atomic iodine adsorbed on the Ru(0001) surface at a cyclopentadienyl precoverage of 1.9 nm⁻², in-plane cell area 1.59 nm² by rev-vdW-DF2 => q_Bader(ads) -0.23 e, Δφ on adsorption -0.09 eV, highest harmonic vibrational frequency of the adsorbate 122 cm-1
α-aluminum(III) oxide, Zr dopant on an Al site paired with a Ga dopant on an Al site (ZrAl–GaAl), charge 0, spin 1/2, about C1 symmetry, nucleus: Zr with 6 O at 2.00 to 2.19 Å, part of the defect and with the most spin by HSE06 hybrid DFT (remark: hardly checked against measurements for such a metal; this charge is never the stable one; much of the isotropic part may be the PAW potential's error; the isotropic part is numerically unsure by about 3 MHz; the orbital term is left out, and may be large; the isotropic part lacks core polarization) => smallest-magnitude principal value of the ⁹¹Zr hyperfine tensor 99.1 MHz, ⁹¹Zr principal hyperfine coupling constant of intermediate magnitude 111 MHz, zirconium-91 principal hyperfine coupling (largest in magnitude) 188 MHz
orthorhombic titanium disilicide in Cmcm, S trapped at a vacancy of Ti, S coordinated by 8 Si by r2SCAN meta-GGA => minimum S-Si distance 2.27 Å, S–vacancy distance (vacancy on the nearest ideal Ti site) 0.87 Å
a single Bi adatom on θ-TaN(0001), with a full layer of NH in the places of the next N by r2SCAN+rVV10 (remark: this method missed its lab check on metal adatoms; it has partly or wholly broken a bond of the surface; the program warned about an electronic state; the slab's magnetism may be an artefact; an idealized termination) => adsorption energy relative to the free atom (negative = bound) -0.760 eV
orthorhombic hafnium(IV) oxide in Pca21, Mg dopant on a Hf site paired with a C dopant on an O site (MgHf–CO), charge +1, at a 3-fold site of O, C1 symmetry, local vibrational mode: the 2nd highest of 2, an asymmetric O-C-O stretch by r2SCAN meta-GGA => fractional contribution of the defect's carbon atom to the kinetic energy of the mode 0.60, modal KE fraction (O neighbour, 1.42 Å from defect C) 0.22, modal KE fraction (O neighbour, 1.40 Å from defect C) 0.11
quartz (silicon(IV) oxide) in P3221, Na in an interstitial position paired with a Ge dopant on a Si site (Na_i–Ge_Si), charge 0, spin 1/2, about C1 symmetry, nucleus: Si with 4 O at 1.60 to 1.63 Å, 3.06 Å from the atom with the most spin by PBEsol on HSE06 geometries (remark: this charge is never the stable one) => net unpaired spin inside the atomic Voronoi polyhedron 0.004 electrons
HfZrO4 in Pc, N on O's site, on the O site with 2 Hf + 2 Zr neighbours at a mean 2.19 Å, net spin 1 μB at charge +6 and 0 μB at charge +5 by DD-r2SCAN (remark: it has rearranged away from the named sites; one charge is never the lowest (negative U); an unsure charge correction; a lower structure may be missing; the host also self-traps holes; such values missed their lab check) => vertical photoionization energy for hole emission from charge state +6 1.84 eV
interfacial O-vacancy–NH complex at the monoclinic HfO2(001)/amorphous SiO2 interface, 0.7 Å inside the m-HfO2 layer, measured from interface 1 by HSE06 hybrid DFT (remark: one site in one model) => net spin moment of the cell at charge +1 1 μB, max. Hirshfeld spin per atom (N, q = +1) 0.72 μB